formula; case; functional; remark; Bader atomic charge of the O atom taking part in the reaction, at the transition state [e]; Bader atomic charge of the Mo atom taking part in the reaction, at the transition state [e]; Bader atomic charge of the C atom taking part in the reaction, at the transition state [e]
amorphous SiO2 film surface with an areal OH density of 4.1/nm²; "reaction Mo(MeCp)(CO)2(NO) → Mo(MeCp)(CO)(NO)* + CO (Mo(MeCp)(CO)2(NO) = dicarbonyl(methylcyclopentadienyl)(nitrosyl)molybdenum) at a full inhibitor layer of bis(dimethylamino)dimethylsilane (bound by SiMe2(NMe2)2 + H* → SiC4H12N* + C2H7N; 2.1 per nm²), 1.45 nm² cell"; r2SCAN+rVV10; "an unconfirmed saddle; one patch of a glass that a learned potential made; the slab has a lower form"; -1.46; 1.54; 1.10